First-principles data

BaO$_4$Sn$_3$ [P-62c, no. 190], gap: G0W0, wavelength: 589, thickness: 500 | G0W0@r2SCAN | calculated G0W0 band gap to which the spectrum is shifted 3.05 eV
BrRe$_3$Se$_4$ [P2$_1$/c, no. 14], gap: G0W0, wavelength: 589, thickness: 500 | G0W0@r2SCAN | calculated G0W0 band gap to which the spectrum is shifted 2.24 eV
beta-TaON [P21/c], gap: G0W0, wavelength: 589, thickness: 500 | G0W0@r2SCAN | calculated G0W0 band gap to which the spectrum is shifted 3.04 eV [lab value: band gap = 2.29 eV]
MgO [Fm-3m], gap: G0W0, wavelength: 589, thickness: 500 | G0W0@r2SCAN | calculated G0W0 band gap to which the spectrum is shifted 8.14 eV [lab value: band gap = 7.8 eV (direct)]